{"formula": "α-Sn", "xc": "DFT (PBE)", "calculated Vickers hardness (empirical relation) [GPa]": 3.095, "longitudinal acoustic velocity (polycrystalline average) [km/s]": 3.433, "polycrystalline shear wave velocity [km/s]": 1.956, "Θ_D (elastic) [K]": 194.6, "experiment": "Debye temperature 210 K (gray, calorimetric, low-temperature limit); Sn (I41/amd): Vickers hardness 5 kgf/mm² (typical value), longitudinal speed of sound 3390 m/s, or 3.39 km/s (polycrystal); Sn (β-Sn (white), I41/amd): transverse speed of sound 1650 m/s (293 K)"}
{"formula": "Al4PN3", "sg": "P-43m", "xc": "DFT (PBEsol)", "calculated Vickers hardness (empirical relation) [GPa]": 12.51, "longitudinal acoustic velocity (polycrystalline average) [km/s]": 9.452, "polycrystalline shear wave velocity [km/s]": 5.278, "Θ_D (elastic) [K]": 751.3}
{"formula": "zincblende GaP", "xc": "MACE-MPA-0 (machine-learned potential)", "calculated Vickers hardness (empirical relation) [GPa]": 6.224, "longitudinal acoustic velocity (polycrystalline average) [km/s]": 5.810, "polycrystalline shear wave velocity [km/s]": 3.209, "Θ_D (elastic) [K]": 386.6, "experiment": "Knoop hardness 9.45 GPa (25 g load, varies by ±1550 MPa with indenter orientation), longitudinal speed of sound 6.32 km/s (298 K), transverse speed of sound 3.75 km/s, Debye temperature 445 K (zincblende)"}
{"formula": "zincblende GaSb", "sg": "F-43m, no. 216", "xc": "DFT (PBEsol)", "calculated Vickers hardness (empirical relation) [GPa]": 4.584, "longitudinal acoustic velocity (polycrystalline average) [km/s]": 4.046, "polycrystalline shear wave velocity [km/s]": 2.336, "Θ_D (elastic) [K]": 252.6, "experiment": "hardness 450 kgf/mm² (zincblende), longitudinal speed of sound 4.3 km/s, transverse speed of sound 2.52 km/s, Debye temperature 265.5 K (sphalerite, from elastic constants, from elastic moduli, at 0 K)"}